Computed values

Calculations on triclinic C9F5N (P-1) with rVV10 yield a mean electron mass of 1.58 m_e.

Calculations on orthorhombic MgS (Cmcm) with rev-vdW-DF2 yield a mean electron mass of 0.52 m_e.

With vdW-DF, we obtain for Pb7S3Se3Te (R3m) (remark: doubtful) a mean electron mass of 0.17 m_e.

With DFT (PBEsol), we obtain for tetragonal Se2Sr2Te (I4/mmm) a mean electron mass of 0.30 m_e.

With GAM, we obtain for orthorhombic As2CsMg3PZn (Pmm2) (-1.5% biaxial strain in the (010) plane, other dimensions held) a mean electron mass of 0.23 m_e.

With r2SCAN+D3(BJ)-ATM, we obtain for triclinic C8H7BrS2 (P-1) a mean electron mass of 2.85 m_e.

Calculations on orthorhombic BC5Cl2MnO5 (Fdd2) (at 1 GPa) with r2SCAN+rVV10 yield a mean electron mass of 2.08 m_e.

With DFT (r2SCAN), we obtain for Pb2ScBiSn2O9 (Cmmm) a mean electron mass of 0.45 m_e.

With BEEF-vdW, we obtain for tetragonal Pb2SSe3Sn2 (P4mm) a mean electron mass of 0.85 m_e.

Calculations on SnZnSe2 (P63mc) with MVS yield a mean electron mass of 0.42 m_e.

With DFT (r2SCAN), we obtain for cubic Ag3HfNaTe4 (P-43m) (+0.8% uniaxial strain along [001]) a mean electron mass of 1.94 m_e.

Calculations on tetragonal GeLi10P2S12 (P4_2mc) with hybrid DFT (HSE06) yield a mean electron mass of 0.46 m_e.

Calculations on B2 BaS (at 3 GPa) with HLE17 yield a mean electron mass of 0.45 m_e.

Calculations on delafossite CuGaO2 (R-3m) (+1.5% uniaxial strain along [11-20]) with AM05 yield a mean electron mass of 0.44 m_e.

Calculations on orthorhombic N3PZn2 (Cmc2_1) (-1.2% uniaxial strain along [100]) with DFT (PBEsol) yield a mean electron mass of 0.33 m_e.

With SCAN, we obtain for rhombohedral C2CaO6Sn (R-3) (+3% biaxial strain in the (0001) plane) (remark: doubtful) a mean electron mass of 1.60 m_e.